{"formula": "cubic NbMoCr₄", "sg": "F-43m, no. 216", "case": "vanadium replacing Mo, 1 in 4", "xc": "AM05", "electronic DOS in a window of about ±0.4 eV centered on the Fermi energy [states/eV per atom]": 1.278}
{"formula": "cubic Sc₄Rh₇Ge₆", "sg": "Im-3m, no. 229", "xc": "DFT-LDA", "electronic DOS in a window of about ±0.4 eV centered on the Fermi energy [states/eV per atom]": 0.452}
{"formula": "orthorhombic Nb₈Al", "sg": "Fmmm, no. 69", "xc": "rev-vdW-DF2", "electronic DOS in a window of about ±0.4 eV centered on the Fermi energy [states/eV per atom]": 1.071}
{"formula": "hexagonal Co₇Pd", "sg": "P-6m2, no. 187", "xc": "HSE06 hybrid DFT", "remark": "doubtful: the run may have ended in a false, metastable or unconverged electronic or spin state", "electronic DOS in a window of about ±0.4 eV centered on the Fermi energy [states/eV per atom]": 0.335, "spin polarisation near the Fermi level [%]": -46.92, "max. atomic spin moment ms [μ_B]": 2.152}
{"formula": "trigonal Hf₃Ta₂Ga₃", "sg": "P-31m, no. 162", "case": "neutral Ta-on-Ga antisite defect (Ta_Ga), 48-atom cell", "xc": "GGA-PBEsol", "electronic DOS in a window of about ±0.4 eV centered on the Fermi energy [states/eV per atom]": 0.559}
{"formula": "rhombohedral Ba₂Pt₆BGe", "sg": "R-3m, no. 166", "xc": "GGA-PBEsol", "electronic DOS in a window of about ±0.4 eV centered on the Fermi energy [states/eV per atom]": 0.313}
{"formula": "rhombohedral BaO₂F", "sg": "R3m, no. 160", "xc": "HSEsol", "remark": "doubtful: the cells may be in different spin or electronic states, so their differences needn't come from the stated change", "electronic DOS in a window of about ±0.4 eV centered on the Fermi energy [states/eV per atom]": 0.708}
{"formula": "tetragonal Ag₂CuSnS₄", "sg": "I-4, no. 82", "case": "Bi replacing Sn (Bi_Sn), 1 in 4", "xc": "GGA-PBEsol", "electronic DOS in a window of about ±0.4 eV centered on the Fermi energy [states/eV per atom]": 0.521}